Simulation summary

At the PW91 level, SnSiO₄ [P2₁] shows a CBM effective mass of 0.60 mₑ.
At the PBE+D3(BJ) level, W2SSe3 [P21/m] (remark: doubtful) shows a CBM effective mass of 0.47 mₑ.
At the PBEsol level, Cd₃Zn₂MgO₆ [Cm] shows a CBM effective mass of 0.11 mₑ.
At the LDA level, a sheet of CdH2O2 [P-3m1] (4 layers) shows a CBM effective mass of 0.29 mₑ.
At the PBE+U level, Ba2Ca2HfTi3O12 [P-4] (remark: doubtful) shows a CBM effective mass of 0.83 mₑ.
According to PBE, Zn₃CdSe₂STe [Cmm2] has a CBM effective mass of 0.09 mₑ.
At the LDA level, a sheet of MoSSe [Cm] (2 layers) shows a CBM effective mass of 0.56 mₑ.
At the GLLB-SC level, a two-dimensional crystal of beta-GaSe (2 layers) shows a CBM effective mass of 0.16 mₑ.
At the LDA level, In2SSe2 [Cm] shows a CBM effective mass of 0.28 mₑ.
According to PBEsol, AgCuCs₆O₂ [P6̄m2] has a CBM effective mass of 0.56 mₑ.
At the LDA level, Ta₄Rb₃KO₁₂ [Cm] shows a CBM effective mass of 2.83 mₑ.
At the r²SCAN+rVV10 level, a two-dimensional crystal of SnGeSeTe [Pm] (2 layers) (remark: doubtful) shows a CBM effective mass of 1.40 mₑ.